Simulation summary

Crystal	Symmetry	System	Functional	a-axis κ_ph within one 100 nm crystallite [W/m-K]	Intragrain lattice thermal conductivity along b for a grain size of 100 nm [W/m-K]	Grain-interior phonon thermal conductivity parallel to c at 100 nm grain size [W/m-K]
Bi1 Ca4 N1 Te1	Cmcm, #63	calculated at 300 K	r²SCAN+rVV10	2.5	1.1	2.6
Sr2BiAlSe5	Cmc21	at 600 K	r²SCAN+rVV10	1.1	0.42	0.48
La1 O1 P1 Zn1	R-3m, #166	calculated at 600 K	DFT (r2SCAN)	3.4	3.4	1.7
ZrSe2	P21/m	at 300 K	DFT (r2SCAN)	2.4	3.9	4.4
NaMnSi2O6	C2/c	at 300 K	r²SCAN+U	4.8	4.8	7.5
Bi1 O6 Pt1 Sb1	P-31c, #163	calculated at 600 K	DFT (r2SCAN)	3.4	3.4	2.6
Zn2GaTaN4	Pmn21	at 600 K	DFT (r2SCAN)	9.1	7.6	9.9
Li2SrGeS4	I-42m	at 300 K	DFT (r2SCAN)	2.7	2.7	2.0
CdI2-type nickel dioxide	-	calculated at 300 K	r²SCAN+U+rVV10	140	140	2.3
Hg1 Mg1 Se2	P1, #1	calculated at 300 K	r²SCAN+rVV10	0.98	0.40	0.44
Cu2 Ni1 S4 Si1	Fmm2, #42	calculated at 600 K	DFT (r2SCAN)	2.1	2.2	1.8
B2 Ca1 O6 Sr2	C2/m, #12	calculated at 300 K	DFT (r2SCAN)	2.9	2.1	2.2
Au1 Sb1 Te1	C2/c, #15	calculated at 300 K	r²SCAN+rVV10	1.9	0.93	1.8
Sc2P3N7	P-421m	at 300 K	DFT (r2SCAN)	5.5	5.5	5.2
Ag3 Li1 O2	Ibam, #72	calculated at 300 K	DFT (r2SCAN)	1.5	1.4	3.8
Ca1 O5 Ti2	Pmmn, #59	calculated at 300 K	DFT (r2SCAN)	7.2	4.2	3.4